Simulation summary

Cs2NbI2Cl4 [I4/mmm]; r2SCAN+rVV10; site moments (Nb) 0.63 μB
TaWIr2 [P4/mmm]; DFT-r2SCAN; unscreened plasma energy of free electrons 7.45 eV; least unscreened plasma energy over polarisations 7.30 eV; lowest plasmon 14.28 eV; sunlight absorbed by an opaque piece 39 %; daylight through a 10 nm film 17 %; width of hyperbolic range 0.00 eV